{"compound": "C12H6N4", "space_group": "P21/c", "method": "r2SCAN+rVV10", "distance to the next valence band [eV]": 0.00}
{"compound": "Zr3I2Br4", "space_group": "P3m1", "method": "r2SCAN+rVV10", "distance to the next valence band [eV]": 0.36}
{"compound": "CeBr8", "space_group": "C2/c", "method": "r2SCAN+rVV10", "distance to the next valence band [eV]": 0.13}
{"compound": "Pb2SiO4", "space_group": "P-1", "method": "DFT-r2SCAN", "distance to the next valence band [eV]": 0.35}
{"compound": "Sr(SH)I", "space_group": "P63mc", "method": "r2SCAN+rVV10", "distance to the next valence band [eV]": 0.00}
{"compound": "Nd2TeS2", "space_group": "P-3m1", "method": "r2SCAN+rVV10", "distance to the next valence band [eV]": 0.26}
{"compound": "C12H22CdN4O14", "space_group": "P-1", "method": "r2SCAN+rVV10", "distance to the next valence band [eV]": 0.09}
{"compound": "alpha'-Sr2SiO4", "space_group": "Pnma", "method": "DFT-r2SCAN", "distance to the next valence band [eV]": 0.00}
{"compound": "HgVAsO6", "space_group": "P312", "method": "DFT-r2SCAN", "distance to the next valence band [eV]": 0.60}
{"compound": "BaSrCaWO6", "space_group": "Cm", "method": "DFT-r2SCAN", "distance to the next valence band [eV]": 0.06}
{"compound": "orthorhombic BaGeO3", "method": "DFT-r2SCAN", "distance to the next valence band [eV]": 0.00}
{"compound": "AcMgAgP2", "space_group": "P3m1", "method": "DFT-r2SCAN", "distance to the next valence band [eV]": 0.00}